Simulation summary

InGaZnO₄ (amorphous, low density, 5.53 g/cm³), H atom (of a hydroxyl; nearest O at 0.974 and 1.94 Å; its O has In at 2.10 Å (which has 6 O), In at 2.23 Å (4 O)) at interstitial H (charge -1; as a hydroxyl; nearest metals In at 2.6 Å, In at 2.7 Å, In at 2.9 Å, Ga at 3.1 Å and In at 3.3 Å) / LAK on r2SCAN geometries (remark: such values missed their lab check, which had only other elements; a learned potential made the glass; metals trap two of the electrons, and in HSE06 such forms are almost never as stable as charge +1) / nuclear quadrupole coupling constant C_Q of ²H 0.268 MHz / asymmetry η_Q of the quadrupole coupling tensor 0.04
a-In–Ga–Zn–O with cation ratio In:Ga:Zn = 4:1:1, H atom (of a hydroxyl; nearest O at 0.973 and 2.08 Å; its O has In at 2.07 Å (which has 6 O), In at 2.21 Å (4 O), In at 2.54 Å (7 O)) at interstitial H (charge -1; as a hydroxyl; nearest metals In at 2.4 Å, In at 2.5 Å, In at 2.8 Å, In at 2.9 Å and In at 2.9 Å) / HSE06 on r2SCAN geometries (remark: such values missed their lab check, which had only other elements; a learned potential made the glass; it may ionize in a larger cell; metals trap two of the electrons, and in HSE06 such forms are almost never as stable as charge +1; includes a lasting rearrangement of the glass) / nuclear quadrupole coupling constant C_Q of ²H 0.275 MHz / asymmetry η_Q of the quadrupole coupling tensor 0.07
a-In–Ga–Zn–O with cation ratio In:Ga:Zn = 2:2:1, H atom (neighbours In at 1.75 Å (which has 4 O); nearest O at 2.50 and 2.70 Å) at interstitial H (charge -1; as H on metal; nearest metals In at 1.8 Å, Ga at 2.7 Å, In at 2.9 Å, Ga at 3.3 Å and Ga at 3.7 Å) / HSE06 on r2SCAN geometries (remark: such values missed their lab check, which had only other elements; a learned potential made the glass; usually not the lowest form at this charge; includes a lasting rearrangement of the glass) / nuclear quadrupole coupling constant C_Q of ²H 0.056 MHz / asymmetry η_Q of the quadrupole coupling tensor 0.05
amorphous In-Ga-Zn oxide (In:Ga:Zn = 1:1:2), H atom (neighbours Zn at 1.67 Å (which has 3 O), Zn at 1.86 Å (5 O), In at 2.15 Å (4 O); nearest O at 2.46 and 2.50 Å) at interstitial H (charge -1; as H on metal; nearest metals Zn at 1.7 Å, Zn at 1.9 Å, In at 2.2 Å, Zn at 2.7 Å and Ga at 3.5 Å) / HSE06 on r2SCAN geometries (remark: such values missed their lab check, which had only other elements; a learned potential made the glass; usually not the lowest form at this charge) / nuclear quadrupole coupling constant C_Q of ²H 0.045 MHz / asymmetry η_Q of the quadrupole coupling tensor 0.40